- α-Zr (space group P63/mmc): rev-vdW-DF2 (remark: doubtful: it includes the strain energy of another functional's geometry) energy relative to the P6/mmm structure 8.14 meV/atom
- Ti (space group I4/mmm): CHGNet 0.3.0 (machine-learned potential) energy relative to the P6/mmm structure -17.49 meV/atom
- face-centered cubic Hg: GGA-PBE energy relative to the P6/mmm structure 16.62 meV/atom
- C15 Al$_{2}$Ca: DFT-LDA (remark: doubtful: it includes the strain energy of another functional's geometry) energy relative to the P6/mmm structure -86.99 meV/atom
- ReO3-type O$_{3}$W: GGA-PBE (remark: doubtful: it includes the strain energy of another functional's geometry) energy relative to the P6/mmm structure -2.13 meV/atom
- hexagonal BiMg$_{2}$ (space group P$\bar{6}$m2, no. 187): SevenNet-l3i5 (machine-learned potential) (remark: doubtful: it relaxed to a cell whose proportions differ from the given one's by over 8%) energy relative to the P6/mmm structure -52.32 meV/atom
- LaZn3Si2 (space group P6/mmm), started as P63/m: MACE-MPA-0 (machine-learned potential) energy relative to the P6/mmm structure 0.00 meV/atom
- tetragonal S$_{3}$W (space group P4/ncc, no. 130): GGA-PBEsol energy relative to the P6/mmm structure -271.8 meV/atom